Calculated properties

formula & symmetry & case & method & remark & result \\
\hline
CrNbN2 & R-3m & at 10 GPa & r2SCAN & doubtful: it relaxed to a cell whose proportions differ from the given one's by over 8% & DOS within ~0.2 eV of E$_F$ 0.488 states/eV per atom; average electron speed at the Fermi level 4.337 10⁵ m/s; spin polarization near E$_F$ 38.15 %; largest local magnetic moment (spin contribution) 2.659 μ_B \\
orthorhombic perovskite barium titanate & - & - & rigid-ion Morse (force field) & - & energy relative to the P4mm phase 0.00 meV/atom \\